| crystal | space group | system | theory | remark | result |
|---|---|---|---|---|---|
| InYAl<sub>2</sub>N<sub>4</sub> | Pmm2 | on the lattice of InScAl2N4 | PBE0 | - | calculated direct band gap 2.678 eV |
| TiSi2O6 | C2 | +2% uniaxial strain along [010], other dimensions held | LAK | doubtful | m<sub>e</sub>* 6.55 m_e |